Computed values

bare GaN (10-10) substrate, surface N atom (bonded to 3 Ga, and to O of the adsorbate; 0.1 Å below the adsorbate-free surface's top heavy atom) beside intact adsorbed O2, adsorbed at an areal density of 1.01/nm² by r2SCAN+rVV10 → shortest bond length N-Ga 1.92 Å, longest bond length N-Ga 1.97 Å, bond length N-O (to the adsorbate) 1.45 Å